Simulation summary

the gas-phase oxidative addition Rh(hfac)(CO)2 + N2H4 → Rh(hfac)(NH2)2(CO)2, hfac: hexafluoroacetylacetonate; transition-state theory with Eckart tunneling on ωB97M-V//ωB97X-D3(BJ) (remark: this method missed its lab check on rates; spin-contaminated; may be far slower at low pressure); log10 of the per-collision reaction probability at 100 °C in the high-pressure limit -32.9; log10 of the per-collision reaction probability at 200 °C in the high-pressure limit -27.1; log10 of the per-collision reaction probability at 300 °C in the high-pressure limit -23.2; log10 of the per-collision reaction probability at 400 °C in the high-pressure limit -20.4